First-principles data

Mo3Ir (Pm-3n), (310) surface / DFT-PBEsol / surface energy σ 3.2 J/m2